formula & symmetry & case & functional & dominant Raman peak position (HSE06, 150–450 cm⁻¹ window) [cm⁻¹] & absolute Raman efficiency of the dominant line in the 150 to 450 cm⁻¹ window at the HSE06 level [10⁻⁹ per cm and steradian] & sum of HSE06 scattering efficiencies of all Raman peaks from 150 to 450 cm⁻¹ excluding longitudinal optical phonons [10⁻⁹ per cm and steradian] & Raman area ratio A_peak/A_total (strongest peak within 150–450 cm⁻¹ over full spectrum, HSE06) [%] & HSE06 maximum zone-center phonon frequency without the non-analytical term correction [cm⁻¹] \\
\hline
AgBr₅Ge₂ & C2/m & window: 150 450 & HSE06+D3 & 164 & 5922.4 & 6458.7 & 63 & 218 \\